orthorhombic zirconium iron nitride (Zr4FeN2) [Cmcm], (001)-layered antiferromagnetic order by SOGGA (remark: doubtful: it includes the strain energy of another functional's geometry) => energy relative to the ferromagnetically initialized state 0.57 meV per Fe atom
tetragonal ordered Ta0.5Nb0.5W3 [P4/mmm], biaxially strained by +2% in the (001) plane by PET-MAD-S 1.6 (machine-learned potential) => V/N 17 A^3/atom
tetragonal intermetallic Pd3Ag2 [P4/mmm], biaxially strained by -1% in the (001) plane by HSE06 => near-Fermi-level density of states (DOS, window half-width ≈ 0.2 eV) 0.427 states/eV per atom, total energy per atom referenced to zero strain 1.376 meV per atom, average in-plane stress (tensile positive) -1.613 GPa
triclinic AgHg2InSe2S2 [P1] by AM05 (remark: doubtful: it includes the strain energy of another functional's geometry) => energy relative to the Fmm2 ordering -0.603 meV per atom
Zn3Hg4STe6 [R3m] by PET-OMAD-S (machine-learned potential) => incompressibility 45 GPa
Sn3S2Se4 [P-3m1], P-3m1 order with 33% unlike pairs by rev-vdW-DF2 => formation energy from the elements -0.4 eV/atom
tetragonal intermetallic Mg3Co4Ga [P4/mmm] by r²SCAN (remark: doubtful: it relaxed to a cell whose proportions differ from the given one's by over 8%) => V/N 14 A^3/atom
rhombohedral intermetallic Y4PdNi2Zn [R-3m] by PBEsol (remark: without LO-TO splitting) => highest Γ-point phonon frequency 174 cm⁻¹